{"formula": "non-polar orthorhombic (Pbcn) HfO2 with Ba on 6.25% of the cation sites and Ta on 12.5% of the cation sites", "case": "stress-free, one quasi-random Hf26Ta4Ba2O64 cell", "xc": "LDA", "remark": "not checked against measurements", "calculated band gap (counting any defect levels) [eV]": 3.63}
{"formula": "HfO2 + 6.25 at.% La + 6.25 at.% Nb (cation basis), orthorhombic Pbca, antipolar", "case": "coherent with the (001) plane of the polar phase at 0% biaxial strain, in its own most stable orientation, one SQS supercell (Hf28La2Nb2O64)", "xc": "LDA", "remark": "not checked against measurements", "calculated band gap (counting any defect levels) [eV]": 3.05}
{"formula": "zb-AlN:Sr,Si with Sr on 16.7% and Si on 16.7% of cation sites", "case": "fully relaxed, single Al32Sr8Si8N48 SQS", "xc": "r²SCAN+rVV10", "remark": "the same calculation in HSE06 missed its lab check", "calculated band gap (counting any defect levels) [eV]": 2.30}
{"formula": "monoclinic (P21/c) ZrO2 with In on 6.25% of the cation sites and compensating vacancies on 1.56% of the O sites", "case": "clamped to the polar phase's (001) plane at 0% biaxial strain, in its own lowest orientation, one quasi-random Zr30In2O63 cell", "xc": "HSE06 on r²SCAN+rVV10 geometries", "remark": "not checked against measurements", "calculated band gap (counting any defect levels) [eV]": 4.92}
{"formula": "(Mg, Zr) co-doped layered hexagonal AlN with 8.33% Mg and 8.33% Zr on the cation sites, layers held flat", "case": "+3% biaxial strain relative to the wurtzite phase's (0001) plane, one Al40Mg4Zr4N48 SQS cell", "xc": "HSE06 on r²SCAN+rVV10 geometries", "remark": "this method missed its lab check", "calculated band gap (counting any defect levels) [eV]": 2.82}
{"formula": "layered hexagonal BeO alloyed with Zn (41.7% of the cation sublattice), flat layers imposed", "case": "fully relaxed, single Be28Zn20O48 SQS", "xc": "GGA-PBEsol", "remark": "the same calculation in HSE06 missed its lab check", "calculated band gap (counting any defect levels) [eV]": 2.73}
{"formula": "K/Nb co-doped perovskite BaTiO3 (4 K_Ba + 4 Nb_Ti per 8 f.u.)", "case": "one quasi-random supercell, relaxed to zero stress, SG Cc", "xc": "HSE06 on r²SCAN+rVV10 geometries", "remark": "not checked against measurements", "calculated band gap [eV]": 3.06}
{"formula": "polar o-phase of ZrO2 (Pca2₁)", "case": "(011) film at -2% in-plane biaxial strain, single-domain switching, cross-plane oxygen motion through Pbcm", "xc": "HSE06 on r²SCAN+rVV10 geometries", "calculated band gap (at the transition state) [eV]": 5.67}
{"formula": "bilayer of GaSe-type GaInSe2 (Se-Ga-In-Se from the bottom) in AbbA BccB stacking", "case": "atomic planes listed from the bottom, A/B/C for anions and a/b/c for cations", "xc": "r²SCAN+rVV10", "remark": "not checked against measurements", "calculated band gap [eV]": 1.47}
{"formula": "tetragonal (P42/nmc) ZrO2:Al with Al at a cation-site fraction of 12.5% and compensating V_O at an O-site fraction of 3.12%", "case": "coherent with the (001) plane of the polar phase at +2% biaxial strain, in its own most stable orientation, one SQS supercell (Zr28Al4O62)", "xc": "HSE06 on r²SCAN+rVV10 geometries", "remark": "not checked against measurements; the tetragonal cell is distorted, and is tetragonal only on average", "calculated band gap (counting any defect levels) [eV]": 5.33}
{"formula": "Ruddlesden-Popper form of Sr4Hf3O10", "case": "epitaxial (001) film, +2% in-plane biaxial strain, P21/c symmetry", "xc": "HSE06 on r²SCAN+rVV10 geometries", "remark": "not checked against measurements; the Ruddlesden-Popper cell can't hold tilts that may lower it", "calculated band gap [eV]": 5.55}
{"formula": "rock salt Zn0.67Mg0.33O with S on 2.08% of the anion sites", "case": "fully relaxed, single Zn32Mg16O47S SQS", "xc": "HSE06 on r²SCAN+rVV10 geometries", "remark": "this method missed its lab check", "calculated band gap (counting any defect levels) [eV]": 3.25}